Computed values

With MACE-MPA-0+D3(BJ) (machine-learned potential), we obtain for LiAlBiNbO6 in Pm a formation energy of -2.4 eV/atom.
Calculations on Al5NP4 in Imm2 (+1.6% uniaxial strain along [010], other dimensions held) with PET-OMAD-S (machine-learned potential) yield an energy relative to the unstrained cell of 2.714 meV/atom and a uniaxial stress, positive in tension of 2.971 GPa.
Calculations on InAl5As6 in Pmm2 with r²SCAN (remark: without LO-TO splitting) yield a highest zone-center phonon frequency of 383 cm-1.
Calculations on BaCaHf2O6 in Amm2 with rSCAN yield a mean electron effective mass of 0.69 m_e.
With LDA, we obtain for La3Si2 in P4/mbm (at 3 GPa) a volume of 25 Å³/atom.
With PBEsol, we obtain for ZrSi5N8 in I-4 a density of 3.874 g/cm³, a mean distance to the nearest neighbour of 1.759 Å, a lattice constant a of 6.687 Å, a lattice constant c of 6.591 Å and a mean distance from the Zr site to its 4 nearest neighbours of 1.997 Å.
With PBE, we obtain for pre-perovskite PbTiO3 in I4/m (+1.5% biaxial strain in the (001) plane) a calculated band gap of 2.4 eV.
Calculations on H12CuPbN2O6 in P-1 with vdW-DF-C09 yield a largest spin moment on one atom of 0.554 μB.